According to r²SCAN, the strontium cobalt boride SrCo$_2$B$_2$ [I4/mmm] has a magnetic moment per atom of 0.00 μB per atom. At the r²SCAN+rVV10 level, barium disulfide [C2/c] shows a magnetic moment per atom of 0.00 μB per atom.